First-principles data

crystal  symmetry  functional  result
AlMnO$_3$  P$\bar{1}$, No. 2  r2SCAN+U  density 4.58 g/cm³; energy above competing phases 45 meV/atom
Sn$_6$IrRu  P$\bar{1}$, No. 2  DFT (r2SCAN)  density 9.29 g/cm³; energy above competing phases 50 meV/atom; states at Fermi level 0.31 per eV per atom
CuSc2TeO6  P-1  r2SCAN+rVV10  density 5.21 g/cm³; energy above competing phases 86 meV/atom; cohesive energy 5.62 eV/atom
Fe4Ir3Ga  R-3m  DFT (r2SCAN)  density 13.58 g/cm³; cohesive energy 5.59 eV/atom; states at Fermi level 0.411 per eV per atom
Cm$_2$Zr$_2$O$_7$  Fd$\bar{3}$m, No. 227  DFT (r2SCAN)  density 8.62 g/cm³
La$_4$O$_5$  R$\bar{3}$m, No. 166  DFT (r2SCAN)  density 6.14 g/cm³; energy above competing phases 74 meV/atom; cohesive energy 6.66 eV/atom
Fr$_2$SbH  Pnma, No. 62  r2SCAN+rVV10  density 5.74 g/cm³; energy above competing phases -25 meV/atom
calcium zirconium selenide (CaZrSe$_3$)  C2/m, No. 12  DFT (r2SCAN)  density 4.30 g/cm³; energy above competing phases 36 meV/atom; cohesive energy 4.91 eV/atom